formula  space group  theory  heat of formation [eV per atom]
Pr2GeAs  Cmcm  vdW-DF-cx  -1.2
Ta2NbC3  Immm  DFT (r2SCAN)  -0.7
Ba3GeO4  Pmn21  DFT (r2SCAN)  -2.5
Sc7Sn3N2  I4/mmm  DFT (r2SCAN)  -1.2
GaSiO3  P-31m  r2SCAN+rVV10  -2.5
SrCdSb2  P4/nmm  DFT (r2SCAN)  -0.7
Sm6NpO12  R-3  DFT (r2SCAN)  -3.7
orthorhombic LaInO3  Pnma  DFT (r2SCAN)  -2.8
V2NH  P-3m1  DFT (r2SCAN)  -0.8
AgPd3S4  P42/m  r2SCAN+rVV10  -0.4
Ca2Ni3O8  C2/m  r2SCAN+U  -1.6